Simulation summary

triclinic AgPd(BF4)F2 (space group P1) / r²SCAN (remark: signs depend on the cell's orientation) / r33: -0.88 pm/V / r43: 0.85 pm/V / r63: 0.76 pm/V / r53: -0.64 pm/V / r32: -0.38 pm/V / r61: 0.38 pm/V
Bi2Se2S (space group R3m) / r²SCAN and r²SCAN+rVV10 (remark: signs depend on the cell's orientation) / r33: -3.97 pm/V / r51: -2.00 pm/V / r13: -0.65 pm/V / r22: -0.20 pm/V
orthorhombic KCu2VS4 (space group Ama2) / r²SCAN (remark: signs depend on the cell's orientation) / r23: 1.70 pm/V / r33: 1.59 pm/V / r42: 1.54 pm/V / r51: -1.46 pm/V / r13: 0.13 pm/V
monoclinic lithium rubidium molybdate (space group Cc) / r²SCAN (remark: signs depend on the cell's orientation) / r21: 0.48 pm/V / r13: -0.34 pm/V / r42: -0.30 pm/V / r11: 0.07 pm/V
InAl3Sb4 (space group P-43m) / r²SCAN and r²SCAN+rVV10 (remark: signs depend on the cell's orientation) / r41: -2.47 pm/V
wurtzite cadmium(II) telluride / r²SCAN and r²SCAN+rVV10 (remark: signs depend on the cell's orientation) / r33: -6.10 pm/V / r13: 2.82 pm/V / r51: 2.63 pm/V
monoclinic samarium calcium oxoborate (space group Cm) / r²SCAN (remark: signs depend on the cell's orientation) / r11: 0.89 pm/V / r13: 0.72 pm/V / r23: -0.69 pm/V / r51: 0.35 pm/V
LaMg2H7 (space group P41212) / r²SCAN (remark: signs depend on the cell's orientation) / r41: 0.27 pm/V
hexagonal cadmium(II) sulfide (space group P6_3mc) / r²SCAN and r²SCAN+rVV10 (remark: signs depend on the cell's orientation) / r33: -3.39 pm/V / r13: 1.74 pm/V / r51: 1.72 pm/V
tetragonal Mg2B24C (space group P-4n2) / r²SCAN (remark: signs depend on the cell's orientation) / r13: -0.35 pm/V / r51: -0.33 pm/V
triclinic Sr6Ta2O11 (space group P1) / r²SCAN (remark: signs depend on the cell's orientation) / r31: 0.05 pm/V / r11: -0.04 pm/V / r42: -0.04 pm/V / r53: -0.03 pm/V / r33: -0.02 pm/V / r63: 0.01 pm/V
orthorhombic BaGe6N8 (space group Imm2) / r²SCAN (remark: signs depend on the cell's orientation) / r23: -1.64 pm/V / r13: -1.34 pm/V / r33: 1.07 pm/V / r42: -0.94 pm/V / r51: -0.09 pm/V
orthorhombic Cd4Se3S (space group Pmn2_1) / r²SCAN and r²SCAN+rVV10 (remark: signs depend on the cell's orientation) / r33: 3.72 pm/V / r23: -1.82 pm/V / r13: -1.78 pm/V / r51: -1.73 pm/V / r42: -1.73 pm/V
Ca2ZnAs2 (space group Cmc21) / r²SCAN (remark: signs depend on the cell's orientation) / r33: 1.08 pm/V / r23: 0.72 pm/V / r51: -0.26 pm/V / r13: 0.20 pm/V / r42: -0.15 pm/V
orthorhombic InGaS3 (space group Cmc2_1) / r²SCAN and r²SCAN+rVV10 (remark: signs depend on the cell's orientation) / r23: -3.07 pm/V / r33: 0.87 pm/V / r13: -0.75 pm/V / r42: -0.73 pm/V / r51: 0.34 pm/V
monoclinic YSnF7 (space group P2_1) / r²SCAN (remark: signs depend on the cell's orientation) / r63: 0.06 pm/V / r41: 0.02 pm/V
LiNbO3-type zinc tin trioxide / r²SCAN (remark: signs depend on the cell's orientation) / r13: -2.21 pm/V / r33: -0.99 pm/V / r51: -0.88 pm/V / r22: 0.18 pm/V
Ag2MgSiS4 (space group I-4) / r²SCAN (remark: signs depend on the cell's orientation) / r41: -1.74 pm/V / r63: -1.64 pm/V / r51: 0.19 pm/V / r13: 0.15 pm/V
RhSbSe (space group P213) / r²SCAN (remark: signs depend on the cell's orientation) / r41: 0.38 pm/V
β-cuprous aluminum chloride / r²SCAN and r²SCAN+rVV10 (remark: signs depend on the cell's orientation) / r33: -0.79 pm/V / r23: 0.58 pm/V / r51: 0.52 pm/V / r13: 0.39 pm/V / r42: 0.33 pm/V
ZnBeGe2N4 (space group I-4) / r²SCAN (remark: signs depend on the cell's orientation) / r41: 0.15 pm/V / r63: 0.14 pm/V / r13: -0.10 pm/V / r51: -0.05 pm/V
orthorhombic Sm3TaO7 (space group C222_1) / r²SCAN (remark: signs depend on the cell's orientation) / r41: 0.62 pm/V / r63: -0.30 pm/V / r52: 0.09 pm/V
ZnGaAlTe4 (space group I-4) / r²SCAN and r²SCAN+rVV10 (remark: signs depend on the cell's orientation) / r63: -4.18 pm/V / r41: -4.05 pm/V / r51: 0.54 pm/V / r13: 0.49 pm/V
half-Heusler titanium nickel stannide / r²SCAN (remark: signs depend on the cell's orientation) / r41: -0.53 pm/V
monoclinic tantalum oxide phosphate (space group Cc) / r²SCAN (remark: signs depend on the cell's orientation) / r23: 10.5 pm/V / r21: 5.86 pm/V / r42: 0.61 pm/V / r62: 0.28 pm/V
orthorhombic SrZnSnSe4 (space group Ama2) / r²SCAN and r²SCAN+rVV10 (remark: signs depend on the cell's orientation) / r51: -4.96 pm/V / r42: 3.51 pm/V / r23: 3.50 pm/V / r13: -3.30 pm/V / r33: 0.17 pm/V
monoclinic InAl2As3 (space group Cc) / r²SCAN and r²SCAN+rVV10 (remark: signs depend on the cell's orientation) / r33: -2.00 pm/V / r21: -1.42 pm/V / r62: -1.36 pm/V / r11: 1.28 pm/V / r23: 0.97 pm/V / r42: 0.96 pm/V
Ga4AsP3 (space group P-43m) / r²SCAN (remark: signs depend on the cell's orientation) / r41: 1.56 pm/V
rhombohedral Na2Ca3Ta2O9 (space group R32) / r²SCAN (remark: signs depend on the cell's orientation) / r11: -1.57 pm/V / r41: 0.12 pm/V
BaGa2SiSe6 (space group P1) / r²SCAN and r²SCAN+rVV10 (remark: signs depend on the cell's orientation) / r31: 0.50 pm/V / r41: 0.47 pm/V / r52: 0.37 pm/V / r63: 0.35 pm/V / r53: 0.32 pm/V / r13: 0.21 pm/V
monoclinic BaAlBO4 (space group Cm) / r²SCAN (remark: signs depend on the cell's orientation) / r62: -4.46 pm/V / r42: -3.66 pm/V / r33: 3.65 pm/V / r11: 3.11 pm/V / r21: -2.63 pm/V / r23: -2.32 pm/V
cubic In7GeIrO8 (space group F-43m) / r²SCAN (remark: signs depend on the cell's orientation) / r41: -5.44 pm/V